Calculated properties

* Li2AgAuS2 (C2/m, #12): SevenNet-0+D3(BJ) (machine-learned potential) ΔH_mix relative to LiAgS (Cmme) and LiAuS (Cmme) -15.81 meV atom⁻¹